Computed values

amorphous Si3N4 with 4.3 NH2 and 4.3 NH per nm², reaction [C5H7O2]* + HfCpCl3 → Cl* + [C5H7O2]Hf(C5H5)Cl2 (HfCpCl3 = trichloro(cyclopentadienyl)hafnium) at a full inhibitor layer of acetylacetone (enol) (bound by Hacac + NH2* → C5H7O2* + NH3; 3.4 per nm²), 1.16 nm² cell, gas at 10 Pa by transition-state theory on HSE06-D3(BJ)//r²SCAN+rVV10 (remark: not checked against measurements; from a constrained structure, not a true saddle; its edge-sharing tetrahedra may be unusually reactive; one patch of a glass that a learned potential made; the final products' energy is unknown; the slab has a lower form; with estimated vibrations) -> log10 of the net turnover frequency in s⁻¹ at 150 °C, neglecting competing reactions -44.4, log10 of the net turnover frequency in s⁻¹ at 250 °C, neglecting competing reactions -36.6, log10 of the net turnover frequency in s⁻¹ at 350 °C, neglecting competing reactions -31.3
Al2Ti in Cmmm, r2SCAN structure, axes a < c < b by PBEsol + Boltzmann transport with a constant mean free path (remark: the same calculation in r2SCAN missed its lab check) -> ordinary low-field Hall coefficient R_H for B ∥ a at 295 K (negative for electrons) -1.46 ×10⁻¹⁰ m³/C, 295 K ordinary Hall coeff. (low field, B along b, − for electrons, + for holes) -2.15 ×10⁻¹⁰ m³/C, low-field ordinary Hall coeff. (295 K, B ∥ c, n-type negative) 0.195 ×10⁻¹⁰ m³/C, orientationally averaged weak-field ordinary Hall coefficient at 295 K -1.14 ×10⁻¹⁰ m³/C
SiH3 on the Sc/Si-terminated ScSi(010) surface (c < a < b setting) by r²SCAN+rVV10//rev-vdW-DF2 (remark: the same calculation in rev-vdW-DF2 missed its lab check) -> formation energy (reference species: SiH4(g), H2(g)) -1.01 eV
InN(0001):H, reaction GaCH3(g) → GaCH3* (adsorption of a growth species), H adatoms at 0.75 per surface atom, 1.30 nm² cell by r²SCAN+rVV10 (remark: not checked against measurements) -> adsorption energy (negative values indicate binding) -2.60 eV
gaseous TeEtCl, name: chloro(ethyl)tellurium by ωB97M-V without VV10//ωB97X-D3(BJ) (remark: not checked against measurements) -> static isotropic electronic polarizability α_iso 12.0 Å^3
O2_S in free-standing monolayer 1T-PtS2 by r²SCAN+rVV10 -> stable charge state at midgap Fermi level 0.00 e
a-In–Ga–Zn–O with cation ratio In:Ga:Zn = 1:1:4, O atom (bonded to 1 In and 3 Zn; 3.08 Å from the defect) at interstitial H (charge +1; as a hydroxyl; nearest metals Zn at 2.3 Å, Ga at 2.5 Å, Zn at 2.5 Å, In at 2.6 Å and Zn at 2.9 Å) by LAK on r²SCAN geometries (remark: such values missed their lab check; a learned potential made the glass; includes a lasting rearrangement of the glass) -> ¹⁷O NMR quadrupolar coupling parameter C_Q -2.96 MHz
polar o-Hf0.5Zr0.5O2 with 6.25% of the cations replaced by B and 1.56% of the O sites left vacant as compensation, unstressed, one Hf15Zr15B2O63 SQS, uniform polarization inversion, SA-type oxygen displacement across the cation planes, Pbcm structure on the path by r²SCAN+rVV10 (remark: not checked against measurements) -> activation barrier for ferroelectric switching 227.8 meV per formula unit, E_reversed − E_initial (dopants fixed in place) 19.1 meV per formula unit, spontaneous polarization P_s (half the switched charge along c) 74.8 μC/cm²
Pt(111), with a quarter layer of O in fcc hollows (2×2), reaction RuCp2 → C10H9Ru* + H* (dissociative adsorption), 1.07 nm² cell by r²SCAN+rVV10 (remark: not checked against measurements; its electronic state is in doubt) -> energy change on going from the separated reactants to the product -1.22 eV, reaction energy at the most stable site found, from separated reactants to product -1.65 eV
N-doped amorphous In-Ga-O (one N_O, In:Ga = 3:1), O site, originally CN = 3 with r(O–In) = 2.06, 2.07, 2.10 Å by r²SCAN (remark: a learned potential made the glass; not checked against measurements, and a related check on crystals missed; one site in one model; in a larger cell the conduction band may take its electrons) -> (1+/1−) thermodynamic transition level above the valence band edge 1.30 eV
hydroxylated (-111) surface of monoclinic HfO2 with 2.3 terminal and 2.3 bridging OH groups per nm², surface Hf atom (bonded to 6 O, and to F of the adsorbate; 1.6 Å below the adsorbate-free surface's top heavy atom; one of 2 alike) beside intact adsorbed HfF4, coverage 0.76 × 10¹⁴ cm⁻² by HSE06 ΔSCF on r²SCAN+rVV10 geometries (remark: its lab check passed, but had no case like this; its calibration, in a metal, may not carry over; less sure for a transition metal in a compound) -> Hf 4f7/2 core-electron binding energy (CEBE) from the adsorbate-free substrate's vacuum level on a scale anchored to one measured line 21.58 eV
a-In–Ga–Zn–O with cation ratio In:Ga:Zn = 4:2:3, In atom (bonded to 6 O; 3.68 Å from the defect) at interstitial H (charge -1; as a hydroxyl; nearest metals Zn at 2.4 Å, In at 2.6 Å, In at 2.6 Å, In at 3.0 Å and In at 3.0 Å) by LAK on r²SCAN geometries (remark: such values missed their lab check, which had only other elements; a learned potential made the glass; it may ionize in a larger cell; metals trap two of the electrons, and in HSE06 such forms are almost never as stable as charge +1; includes a lasting rearrangement of the glass; the sign means little, as η is near 1) -> ¹¹⁵In NQCC (C_Q) -221 MHz
the gas-phase ligand exchange AlCl3 + Si2H6 → AlHCl2 + SiH3SiH2Cl by CCSD(T)//ωB97X-D3(BJ) (remark: not checked against measurements) -> activation enthalpy at 298 K relative to the separated reactants on the singlet surface 70.0 kJ mol⁻¹
borophosphosilicate glass (Si28B6P4O75, B:P:Si = 3:2:14), one CH4 molecule, passing through a ring of 5 Si, 2 B and 7 O at one periodic cell's bottleneck, centred 1.98 Å from the nearest atom of the undisturbed structure, closest contact 2.03 Å between H of the gas and O of the glass by PBE0-D3(BJ) on r²SCAN+rVV10 geometries (remark: not checked against measurements; the glass is a bond-switching model; bonds of the glass change; counted from a lower form of the glass) -> energy barrier for permeation from the gas phase to the highest saddle point on the most favourable path through the glass 1.98 eV, migration energy E_m (deepest site to the peak of the lowest-barrier path across the glass) 2.25 eV
the aqueous equilibrium [Si(OH)4] ⇌ [SiO(OH)3]⁻ + H⁺ by LC-ωPBE-D3(BJ)/SMD//B3LYP-D4 with no outer waters and a literature proton hydration energy (remark: the same calculation in ωB97M-V/SMD missed its lab check; the method's mean absolute error on like measurements is 4.1 log units) -> pK_a at 25 °C 14.9
polar orthorhombic (Pca21) Hf0.5Zr0.5O2 with Y on 12.5% of the cation sites and compensating vacancies on 3.12% of the O sites, (001) film at -2% biaxial strain, one quasi-random Hf14Zr14Y4O62 cell, single domain, axis 1 the long one and 3 along the polarization as counted from fluorite by r²SCAN+rVV10 (remark: not checked against measurements) -> d33,f (clamped film, out-of-plane) -0.53 pm/V